{"formula": "Cs2MgMnH6", "sg": "P-3m1", "xc": "DFT-r2SCAN", "mh* (∥ c) [m_0]": 42}